Calculated properties

We ran r2SCAN+rVV10 on a shorted capacitor of monoclinic (P21/c) ZrO2 (001) between RuAl(110) electrodes (8 cation planes thick, clamped to the polar phase's lattice, twofold axis a along the polar phase's long axis, CsCl-type RuAl strained to fit the film, abrupt single-domain model, at the wider of its two interfaces) (remark: not checked against measurements) and found that its areal density of Zr(film)–Ru(electrode) contacts is 13.8 per nm², its shortest Zr(film)–Ru(electrode) distance is 2.65 Å, its mean interfacial bond length between film Zr and electrode Ru is 3.16 Å, its areal density of Zr(film)–Al(electrode) contacts is 8.8 per nm², its shortest Zr(film)–Al(electrode) distance is 2.89 Å and its mean interfacial bond length between film Zr and electrode Al is 3.13 Å.